DFT results

- NaNO3 (Ccc2): r²SCAN formation energy -0.94 eV/atom [experiment: NaNO3 (R-3c): formation enthalpy = -466.68 kJ/mol, or -0.96736 eV/atom (298 K)]
- SmFe2Co3 (P6/mmm): r²SCAN formation energy -0.11 eV/atom